Simulation summary

Task: estimate the GGA-PBEsol result for the titanium zirconium tungsten nitride TiZrW$_{2}$N$_{4}$ (Amm2).
Answer: wavenumber of the lowest-lying optical phonon at the Brillouin zone centre (negative if imaginary) 177.8 cm^-1